Calculated properties

MS-PBEl run on NiTa₇ [I4/mmm], at 1.5 GPa finished: volume per atom = 16.7 Å³/atom
mBEEF run on HfVO4 [P-421m] finished: volume per atom = 11.1 Å³/atom